First-principles data

When OH(ads) on Rh(111) precovered with cyclopentadienyl (Cp) groups at 1.9 per nm² (A = 1.57 nm²) is calculated with optB88-vdW//rev-vdW-DF2 (remark: the same calculation in rev-vdW-DF2 missed its lab check on clean surfaces), the formation energy (against H2O(g) and H2(g)) is -0.07 eV.
When interstitial F in amorphous In-Ga-Zn oxide (In:Ga:Zn = 1:1:2) (at a site where it rests at charge -1 as a fluoride ion, with F bonded to Zn at 1.95 Å, Ga at 2.00 Å, Zn at 2.47 Å, Fermi level at the conduction band minimum, against ½F2) is calculated with DFT-r2SCAN (remark: a learned potential made the glass; not checked against measurements; one site in one model), the formation energy (charge -1) is -2.87 eV.